First-principles data

Crystal & Symmetry & System & Theory & Remark & Result & measured \\
\hline
orthorhombic LiHS & No. 26 & antimony substituting for sulfur (site 1 of 2), 1 in every 8 substituted & TPSS & - & net spin moment of the cell 1 μB; largest spin moment on one atom 0.315 μB & - \\
monoclinic SiSSe & No. 7 & - & DFT (LDA) & - & density 3.409 g/cm³; mean distance to the nearest neighbour 2.181 Å; lattice constant a 5.894 Å; lattice constant b 7.829 Å; lattice constant c 5.915 Å; β of the conventional cell 96.81 ° & SiSSe (phase not stated): density = 2.63 g/cm³ (orthorhombic, shock-synthesised) \\
cubic Sr$_{2}$OsH$_{6}$ & No. 225 & - & DFT-PBEsol & - & volume 11.9 Å³ per atom & - \\
monoclinic W$_{2}$MoGeSi$_{5}$ & No. 8 & neutral germanium-on-silicon antisite (next to 3 Mo, 5 Si and 2 W), simulation box of 27 atoms & DFT-PBEsol & - & density of states within about 0.4 eV of the Fermi level 0.158 states/eV per atom & - \\
rhombohedral CdZnAl$_{3}$GaO$_{8}$ & No. 160 & - & MACE-MPA-0 (machine-learned potential) & - & transverse speed of sound in a polycrystal 3.735 km/s; elastic Debye temperature 567.4 K & - \\
triclinic GaBAl$_{10}$N$_{12}$ & No. 1 & - & PET-MAD-S 1.6+D3(BJ) (machine-learned potential) & - & volume 10.0 Å³ per atom & - \\
GeBiSbTe4 & - & neutral Te-site vacancy (next to 3 Bi and 3 Ge) in a sheet, 28-atom cell & PBE0@PBE & doubtful: the step to a band edge, which was taken from another method's bands, may not hold here & calculated widest gap near the Fermi level 1.052 eV; calculated gap between filled and empty levels 1.052 eV & - \\
orthorhombic W$_{3}$MoS$_{8}$ & No. 25 & neutral tungsten monovacancy (site 3 of 3), simulation box of 24 atoms & r²SCAN+rVV10 & - & net spin moment of the cell 1.938 μB; largest spin moment on one atom 0.331 μB & - \\
otavite (CdCO$_{3}$) & - & boron substituting for carbon, 12.5% B doping & DFT (r2SCAN) & - & lattice constant a 4.962 Å; lattice constant c 16.33 Å; mean distance from the doped site to its 3 nearest neighbours 1.364 Å; change in volume per atom 0.201 % & - \\
In$_{3}$Ga$_{3}$S$_{3}$TeSe$_{2}$ & - & free-standing 2D crystal & hybrid DFT (HSE06) & doubtful & ionization energy 6.21 eV & - \\
MoAs2 & I4/mmm & (100) surface, 8.4 Å film & RPBE & - & density of states within about 0.2 eV of the Fermi level 0.770 states/eV per atom & - \\
Co2HfSi2 & I4/mmm & - & DFT (r2SCAN) & - & density of states within about 0.2 eV of the Fermi level 0.427 states/eV per atom & - \\